Calculated properties

Q: What does DFT-HSE06 give for W<sub>i</sub> in 4H-SiC (4H polytype, charge +3, spin 1/2, about Cs symmetry, nucleus: C with 4 Si at 1.77 to 1.90 Å, 4.09 Å from the atom with the most spin, mean of 2 alike)?
A: The isotropic ¹³C hyperfine coupling a is 9.04 MHz, the axial ¹³C hyperfine coupling b (A∥ = a + 2b) is 1.67 MHz, the net spin on the atom (in its Voronoi cell) is 0.013 electrons, the net s spin on the atom (in its PAW sphere) is 0.002 electrons and the net p spin on the atom (in its PAW sphere) is 0.008 electrons.